First-principles data

Task: estimate the vdW-DF2 result for In4PAsSb2 (Aem2) (remark: doubtful: it includes the strain energy of another functional's geometry).
Answer: total energy with respect to the I-42m-ordered phase -10.38 meV/atom